With TASK, we obtain for substitutional Al at the Si site near the interface between SiO₂ and the polar faces of 4H-SiC (3.2 Å into the 4H-SiC from interface 1, the Si face, (0001), of 4H-SiC against SiO2) (remark: one site in one model; shallow levels aren't counted) an energetically favored charge state across the whole 4H-SiC bandgap of -1 e.